[DFT-LDA] wurtzite Ga0.75Sc0.25N alloyed with Y at 16.7% of the cation sites, fully relaxed, single Ga28Sc12Y8N48 SQS (remark: the same calculation in r2SCAN+rVV10 missed its lab check): ε_∞,⊥ = 6.42, out-of-plane optical dielectric constant (parallel to c) = 6.57
[r²SCAN] wurtzite GaN alloyed with Dy at 4.17% of the cation sites, fully relaxed, single Ga46Dy2N48 SQS (remark: the same calculation in r2SCAN+rVV10 missed its lab check): ε_∞,⊥ = 5.49, out-of-plane optical dielectric constant (parallel to c) = 5.64